Y1 Zn1 (Pnma) was studied in DFT-r2SCAN, where its average Bader volume per Y atom equals 18.8 Å³ and its average Bader volume per Zn atom equals 27.9 Å³.
Within r2SCAN+rVV10, C₁₄H₁₅ClCuN₂O₇ (P1̄) is found to have an average Bader volume per N atom of 11.9 Å³, an average Bader volume per H atom of 4.6 Å³, an average Bader volume per Cu atom of 10.8 Å³, an average Bader volume per C atom of 8.8 Å³, an average Bader volume per O atom of 16.4 Å³ and an average Bader volume per Cl atom of 29.8 Å³.
Ba2 Ga1 (I4/mmm) was studied in r2SCAN+rVV10, where its average Bader volume per Ba atom equals 40.2 Å³ and its average Bader volume per Ga atom equals 47.5 Å³.
B2 Ga1 Nb4 P1 (P6̄m2) was studied in DFT-r2SCAN, where its average Bader volume per Nb atom equals 13.5 Å³, its average Bader volume per Ga atom equals 20.3 Å³, its average Bader volume per B atom equals 12.5 Å³ and its average Bader volume per P atom equals 18.0 Å³.
Pd1 Sn2 Zr6 (P6̄2m) was studied in DFT-r2SCAN, where its average Bader volume per Zr atom equals 18.6 Å³, its average Bader volume per Pd atom equals 26.4 Å³ and its average Bader volume per Sn atom equals 30.3 Å³.
Cs3Sr2CaCl9 (P-3m1) was studied in r2SCAN+rVV10, where its average Bader volume per Cs atom equals 42.1 Å³, its average Bader volume per Sr atom equals 17.7 Å³, its average Bader volume per Ca atom equals 12.6 Å³ and its average Bader volume per Cl atom equals 36.8 Å³.
Within DFT-r2SCAN, Cr6 Mn1 V5 (Cmmm) is found to have an average Bader volume per V atom of 11.6 Å³, an average Bader volume per Cr atom of 13.7 Å³ and an average Bader volume per Mn atom of 13.9 Å³.
Within DFT-r2SCAN, Co4 S8 Zn1 (F4̄3m) is found to have an average Bader volume per Zn atom of 13.1 Å³, an average Bader volume per Co atom of 9.1 Å³ and an average Bader volume per S atom of 20.4 Å³.
LaNiPtSb2 (P4/nmm) was studied in DFT-r2SCAN, where its average Bader volume per La atom equals 22.2 Å³, its average Bader volume per Ni atom equals 15.4 Å³, its average Bader volume per Pt atom equals 22.9 Å³ and its average Bader volume per Sb atom equals 23.4 Å³.
Within r2SCAN+U, Ba1 F2 Mn1 O4 P1 (P2₁/c) is found to have an average Bader volume per Ba atom of 23.5 Å³, an average Bader volume per Mn atom of 7.7 Å³, an average Bader volume per P atom of 2.8 Å³, an average Bader volume per O atom of 14.6 Å³ and an average Bader volume per F atom of 13.0 Å³.
F2 Li1 Nb1 O2 (P2₁/c) was studied in DFT-r2SCAN, where its average Bader volume per Li atom equals 3.1 Å³, its average Bader volume per Nb atom equals 9.0 Å³, its average Bader volume per O atom equals 13.8 Å³ and its average Bader volume per F atom equals 14.0 Å³.
Within DFT-r2SCAN, Ir6 O19 Sr4 (I23) is found to have an average Bader volume per Sr atom of 18.1 Å³, an average Bader volume per Ir atom of 11.0 Å³ and an average Bader volume per O atom of 13.5 Å³.
Within DFT-r2SCAN, Ca1 In2 La2 (P4/mbm) is found to have an average Bader volume per Ca atom of 20.1 Å³, an average Bader volume per La atom of 29.8 Å³ and an average Bader volume per In atom of 43.8 Å³.
La4O4S3 (Amm2) was studied in DFT-r2SCAN, where its average Bader volume per La atom equals 19.7 Å³, its average Bader volume per O atom equals 14.4 Å³ and its average Bader volume per S atom equals 28.2 Å³.
Within DFT-r2SCAN, CaTi2N3 (Immm) is found to have an average Bader volume per Ca atom of 12.1 Å³, an average Bader volume per Ti atom of 8.2 Å³ and an average Bader volume per N atom of 14.2 Å³.
Ga3 Ni12 Pt1 (P4/mmm) was studied in DFT-r2SCAN, where its average Bader volume per Ni atom equals 10.9 Å³, its average Bader volume per Pt atom equals 16.3 Å³ and its average Bader volume per Ga atom equals 11.1 Å³.
Within DFT-r2SCAN, WPdB (Cmcm) is found to have an average Bader volume per W atom of 12.7 Å³, an average Bader volume per Pd atom of 15.4 Å³ and an average Bader volume per B atom of 7.5 Å³.
C1 Mg23 Nd6 (Fm3̄m) was studied in DFT-r2SCAN, where its average Bader volume per Nd atom equals 26.6 Å³, its average Bader volume per Mg atom equals 24.5 Å³ and its average Bader volume per C atom equals 20.2 Å³.
Within DFT-r2SCAN, Ba1 Mg2 Sn2 (I4/mmm) is found to have an average Bader volume per Ba atom of 30.2 Å³, an average Bader volume per Mg atom of 8.6 Å³ and an average Bader volume per Sn atom of 50.2 Å³.
Pt2 Pu1 (Fd3̄m) was studied in DFT-r2SCAN, where its average Bader volume per Pu atom equals 19.3 Å³ and its average Bader volume per Pt atom equals 18.9 Å³.
Ba2 Ge3 Pd1 Pt4 (P4̄m2) was studied in DFT-r2SCAN, where its average Bader volume per Ba atom equals 23.3 Å³, its average Bader volume per Pd atom equals 18.7 Å³, its average Bader volume per Pt atom equals 23.5 Å³ and its average Bader volume per Ge atom equals 16.5 Å³.
Ge4 Lu3 (Cmcm) was studied in DFT-r2SCAN, where its average Bader volume per Lu atom equals 15.6 Å³ and its average Bader volume per Ge atom equals 24.4 Å³.
C₁₆H₁₆O₄S (P1̄) was studied in r2SCAN+rVV10, where its average Bader volume per C atom equals 10.2 Å³, its average Bader volume per H atom equals 6.0 Å³, its average Bader volume per O atom equals 17.3 Å³ and its average Bader volume per S atom equals 6.8 Å³.
Within DFT-r2SCAN, C6 Ta1 Ti5 (C2/m) is found to have an average Bader volume per Ti atom of 7.8 Å³, an average Bader volume per Ta atom of 10.4 Å³ and an average Bader volume per C atom of 12.4 Å³.